Q: What does PBEsol+D3(BJ) give for Zn₂InAlGa₂O₈ (#8) (remark: doubtful: it includes the strain energy of another functional's geometry)?
A: The mixing enthalpy with respect to Cm Zn₂InAl₃O₈ and Cm Zn₂InGa₃O₈ is -14.07 meV/atom.